formula, space group, functional, remark, result
γ-TiAl, P4/mmm, r2SCAN, not checked against measurements, Ti s contribution to the projected density of states at the Fermi level 4 %; Ti p-orbital share of the PDOS at EF 1 %; Ti d contribution to the projected density of states at the Fermi level 81 %; Al s contribution to the projected density of states at the Fermi level 1 %; Al p-orbital share of the PDOS at EF 11 %; Al d contribution to the projected density of states at the Fermi level 1 %
Be2Zr, "P6/mmm, no. 191", r2SCAN, not checked against measurements; the lattice has imaginary phonons at 295 K in one or more functionals, Zr s contribution to the projected density of states at the Fermi level 1 %; Zr p-orbital share of the PDOS at EF 3 %; Zr d contribution to the projected density of states at the Fermi level 72 %; Be s contribution to the projected density of states at the Fermi level 2 %; Be p-orbital share of the PDOS at EF 21 %
CaRh2Ge2, I4/mmm, r2SCAN, not checked against measurements, Ca s contribution to the projected density of states at the Fermi level 2 %; Ca p-orbital share of the PDOS at EF 2 %; Ca d contribution to the projected density of states at the Fermi level 6 %; Rh s contribution to the projected density of states at the Fermi level 3 %; Rh p-orbital share of the PDOS at EF 3 %; Rh d contribution to the projected density of states at the Fermi level 43 %
Mo2N, I41/amd, r2SCAN, not checked against measurements; the lattice has imaginary phonons at 295 K in one or more functionals, Mo s contribution to the projected density of states at the Fermi level 1 %; Mo p-orbital share of the PDOS at EF 2 %; Mo d contribution to the projected density of states at the Fermi level 89 %; N s contribution to the projected density of states at the Fermi level 1 %; N p-orbital share of the PDOS at EF 7 %
Ti2PbC, P63/mmc, r2SCAN, not checked against measurements, C p-orbital share of the PDOS at EF 2 %
CrB-type VB, -, r2SCAN, not checked against measurements, V d contribution to the projected density of states at the Fermi level 93 %; B s contribution to the projected density of states at the Fermi level 1 %; B p-orbital share of the PDOS at EF 6 %
Au2YSi2, "I4/mmm, no. 139", r2SCAN, not checked against measurements, Au s contribution to the projected density of states at the Fermi level 3 %; Au p-orbital share of the PDOS at EF 7 %; Au d contribution to the projected density of states at the Fermi level 14 %
fluorite-type Al2Au, -, r2SCAN, not checked against measurements, Al s contribution to the projected density of states at the Fermi level 8 %; Al p-orbital share of the PDOS at EF 75 %; Al d contribution to the projected density of states at the Fermi level 1 %; Au s contribution to the projected density of states at the Fermi level 2 %; Au p-orbital share of the PDOS at EF 9 %; Au d contribution to the projected density of states at the Fermi level 6 %